Compound	Symmetry	System	Theory	Remark	Result
AlSnS2	R-3m	-	DFT-HSE06	-	DOS within ~0.2 eV of E_F 0.151 states/eV per atom; mean magnitude of the group velocity on the Fermi surface 9.970 10⁵ m/s
LiAgAl2Sn2Se8	Imm2	-	DFT-r2SCAN	-	mean bond length at the Li site for 4-fold coordination 2.539 Å
Ni3Au2CuSn6	P-31m	(11-20) surface, 10.6 Å film	DFT-r2SCAN	-	surface formation energy 1.0 J/m2
Sr3Al2SnGe	Imm2	(100) facet, 4.3 Å film	DFT-r2SCAN	-	electron work function 2.8 eV
Ca3LaAu4	Im-3m	neutral antisite lanthanum on the gold sublattice, 32-atom cell, from the pure elements	WC	doubtful: it includes the strain energy of another functional's geometry	energy of formation 2.2 eV
Sn5S2Se8	C2/m	free-standing 2D crystal, 1 layer	HSE06+D3	-	theoretical direct band gap 1.665 eV
KIn2ClBr2	I4/mmm	(110) surface, 12.9 Å film	DFT-PBEsol	-	surface formation energy 0.1 J/m2
SrLaIr4Ge4	P4/mmm	neutral antisite iridium on the germanium sublattice (site 1 of 2), 30-atom cell, from the pure elements	r2SCAN+SOC	doubtful: it includes the strain energy of another functional's geometry	energy of formation 1.0 eV